First-principles data

added Co atom in a-SiCN:H (H content 39 at.%), charge +1, mean over cells by DFT-r2SCAN (remark: the glass is a bond-switching model) -> atoms-in-molecules charge of Co at the migration TS 0.66 e
ruthenium monosilicide (RuSi) (Pm-3m, #221), Co diffusing by the vacancy mechanism, on Si's site, paired with a vacancy of Si by DFT-r2SCAN (remark: a structure wasn't relaxed in its final electronic state) -> net Bader charge of the Co atom in the transition state 0.37 e, Co magnetic moment at the saddle point 1.98 Bohr magnetons, transition-state relaxation volume 1.3 Å^3, shortest Co–Ru separation in the transition-state geometry 2.32 Å